First-principles data

Compound, Space group, System, lab value, Method, Remark, Result
Ge2 Ni2 Sr1, "I4/mmm, tetragonal", -, -, PET-OMat-S (machine-learned potential), -, cell volume per atom 18.1 Å3/atom
zincblende CdS, -, -, "CdS (wurtzite, P63mc): bulk modulus = 62 GPa (298 K)", optB88-vdW, -, K_0 58 GPa
Hf1 N6 Ti5, "P-1, triclinic", -1.2% biaxial strain parallel to (100), -, PBE, doubtful: it relaxed to a cell whose proportions differ from the given one's by over 8%, cell volume per atom 9.8 Å3/atom
In2 O1, "Pn-3m, cubic", -, -, MACE-MPA-0 (machine-learned potential), -, cell volume per atom 22.2 Å3/atom
In1 Mg10 Pb1, "P-62m, hexagonal", -, -, PBE, -, cell volume per atom 23.7 Å3/atom
Ba2 O6 Pb1 Zr1, "Fm-3m, cubic", -1.5% biaxial strain parallel to (111), -, PBE0@PBE, -, calculated E_g 4.79 eV
chalcopyrite-type ZnSnP2, -, -, band gap = 1.66 eV, HSEsol, -, calculated E_g 1.44 eV
AgCdInSb2, Cmc21, +2% biaxial strain in the (001) plane, -, PBE, -, lattice parameter a 4.390 Å; b-axis lattice constant 17.60 Å; unit-cell parameter c 6.931 Å; density ρ 7.178 g/cm3; average nearest-neighbor distance ⟨d_NN⟩ 2.956 Å; minimum first-shell coordination distance d_min of In 3.000 Å
CCTO (CaCu3Ti4O12), -, "under biaxial strain of +1.5% in the (001) plane, other dimensions fixed", -, SevenNet-0 (machine-learned potential), -, "total energy per atom referenced to zero strain 6.731 meV/atom; average in-plane normal stress (+ tensile, − compressive) 6.694 GPa"
L21 Co2FeAl, -, -, -, SevenNet-l3i5 (machine-learned potential), -, cell volume per atom 11.6 Å3/atom
ordered In0.5Ga0.5As, "Cm, monoclinic", -, -, PBEsol, -, lattice parameter a 15.41 Å; b-axis lattice constant 4.139 Å; unit-cell parameter c 9.929 Å; density ρ 5.466 g/cm3; average nearest-neighbor distance ⟨d_NN⟩ 2.512 Å; conventional unit cell angle β 105.8 deg
NaBiTi2O6, C2/m, -, -, LDA, doubtful: it includes the strain energy of another functional's geometry, enthalpy of formation -2.65 eV per atom
IrRhPd2, C2/m, -1% uniaxial strain along [001], -, PBEsol, -, density of electronic states g(E) within roughly 0.2 eV on either side of the Fermi level 1.454 states/eV per atom; average band velocity magnitude at E_F 3.433 10⁵ m/s; total energy per atom referenced to zero strain 1.431 meV/atom; uniaxial stress σ (positive in tension) -3.245 GPa
ZrNCl, R-3m, -, -, r2SCAN, -, conduction-band effective mass 0.81 m_e
Al1 O4 Ta1, "Cmmm, orthorhombic", -, -, PBE, -, enthalpy of formation -2.87 eV per atom
Na3As-type Na3Sb, -, +0.75% biaxial strain parallel to (0001), -, PBE+D3(BJ), -, "total energy per atom referenced to zero strain 0.610 meV/atom; average in-plane normal stress (+ tensile, − compressive) 0.461 GPa"